DFT results

1. clean GaAs(110) surface, surface As atom (bonded to 3 Ga, and to Mo of the adsorbate; 0.2 Å below the adsorbate-free surface's top heavy atom) beside intact adsorbed MoF6, areal coverage of 0.74 per square nanometer: PBEsol ΔSCF on r2SCAN+rVV10 geometries (remark: its lab check passed, but had no case like this; its calibration, in a metal, may not carry over) As 3d5/2 core-level binding energy (CLBE, from the surface's pre-adsorption vacuum level, aligned to one measured peak) 45.96 eV